- glassy InGaZnO4, O atom (bonded to 4 In; 3.32 Å from the defect) at an O vacancy holding two H (charge 0; as two H on metals; the missing O was bonded to 3 In and 1 Zn; nearest metals In at 2.1 Å, In at 2.3 Å, Zn at 2.3 Å, In at 2.4 Å and Zn at 2.9 Å): LAK on r²SCAN geometries (remark: such values missed their lab check; a learned potential made the glass; includes a lasting rearrangement of the glass) ¹⁷O QCC (C_Q) 1.79 MHz